r2SCAN+rVV10 gives the ligand transfer F* + Hhfac → hfac* + HF, which hands hfac to a top Si atom (originally bonded to 3 N and 1 F) on β-Si3N4(0001) with 6.0 F and 6.0 NH per nm² (1.50 nm² cell) a r(O-Si) at the TS, bond formed of 1.81 Å, a r(H-F) at the TS, bond formed of 1.04 Å, a r(H-O) at the TS, bond broken of 1.32 Å, a r(F-Si) at the TS, bond broken of 2.34 Å and an ω$_{imag}$ at the TS, lower bound on its absolute value of 159 cm-1.